DFT results

We ran r²SCAN+rVV10 on RbBa2LuS4 in Cmmm and found that its density is 4.69 g/cm3, its decomposition energy (negative if stable) is 47 meV/atom and its cohesive energy (E_coh) is 5.01 eV/atom.
When Ba2BiSnO6 in Fm-3m, No. 225 is calculated with r²SCAN, the atomic volume is 15.4 A^3/atom.
We ran spin-polarised G0W0@r²SCAN on CaMn2Sb2 in P-3m1 (start: r²SCAN) and found that its G0W0 quasiparticle energy of the lowest unoccupied d level measured from E_C (r2SCAN start) is 0.00 eV.
We ran GGA-PBE on AgS in Cmcm (wavelength: 633, thickness: 10) and found that its CIELAB yellow-blue coordinate b* is -10, its C* is 11, its integrated solar absorptance A_sol of an optically flat surface is 65 %, its visible light transmittance of a film 10 nm thick is 73 %, its width of the spectral range with hyperbolic behavior is 0.75 eV and its variation of reflectance R with polarisation at 633 nm is 29 points.
When LiCl3 in C2/m, No. 12 is calculated with r²SCAN+rVV10, the computed E_g (direct) is 2.33 eV.
When Rb2PtC2 in P-3m1, No. 164 is calculated with r²SCAN+rVV10, the heat of formation is -0.13 eV/atom.
We ran r²SCAN+rVV10 on Bi2O2ICl in P4mm, No. 99 and found that its magnetic moment per atom is 0.00 μB per atom.
When Os2Pt in R-3m, No. 166 is calculated with r²SCAN, the heat of formation is 0.03 eV/atom.
We ran AMSET (r²SCAN's bands fitted to HSE06's, with spin-orbit coupling) on Zn5TeSe4 in I-4m2 (temperature: 300, bands: hse06, carriers: holes, doping: 19) and found that its AMSET-calculated hole mobility μ_h at 300 K is 59 cm²/(V s), its AMSET hole mobility along the second-best axis at 300 K is 82 cm²/(V s), its fraction of hole scattering due to polar phonons in the pure crystal at 300 K is 95 %, its hole POP scattering rate at 300 K (undoped crystal) is 51.7 per ps, its μ_p from AMSET at 300 K and 10¹⁹ holes/cm³ is 53 cm²/(V s) and its σ (p = 10¹⁹ cm⁻³, 300 K, AMSET) is 84 S/cm.
When CsTa(BO3)2 in R-3m, No. 166 is calculated with r²SCAN, the bulk elastic modulus is 65 GPa.
We ran PBEsol, fully quasi-harmonic on NbWB2 in Amm2, No. 38 and found that its fully quasi-harmonic average linear thermal expansivity at 300 K using the PBEsol functional is 5.3 ppm/°C.
When Li7Sn3 in P2_1/m, No. 11 is calculated with r²SCAN, the computed E_g is 0.00 eV.